First-principles data

| Formula | System | Functional | Remark | Stable charge state at the VBM of amorphous Si3N4 [e] | Equilibrium charge state at EF = EC in a-Si3N4 [e] |
|---|---|---|---|---|---|
| interstitial H near the interface of amorphous Al2O3 on amorphous Si3N4 | 4.0 Å into the amorphous Si3N4 from interface 2, bonded to 1 N at charge +1, bonded to 1 N at charge -1 | HISS | one site in one model; shallow levels aren't counted; the H stays a proton, with its electrons on the stack's own atoms | 1 | -1 |